DFT results

WC run on cubic Ag₃Ir [#221] finished: theoretical band gap = 0.00 eV
DFT-HSE06 run on rutile vanadium dioxide [#136] finished: largest on-site spin moment = 0.890 Bohr magnetons
DFT-r2SCAN run on monoclinic Nb₂O₇Sc₂ [#12] finished: V/N = 13.7 Å³ per atom
HSE06+BSE run on Mg6ZnO7 [Immm] finished: exciton binding energy (lowest direct state) = 0.801 eV, refractive index at λ = 589 nm from the Bethe–Salpeter equation = 1.786
DFT-PBEsol run on Ta2Se3 [P21/m], -2.4% biaxial strain in the (100) plane finished: V/N = 18.8 Å³ per atom
HISS+SOC run on hexagonal Al₂GaGeLa₂ [#187], -0.5% biaxial strain in the (0001) plane finished: theoretical band gap = 0.00 eV
DFT (LDA) run on orthorhombic HfO₄Sn [#65], -1.5% biaxial strain in the (100) plane finished: theoretical band gap = 2.40 eV
HISS+SOC run on cubic AlMgPt₆ [#225] finished: theoretical band gap = 0.00 eV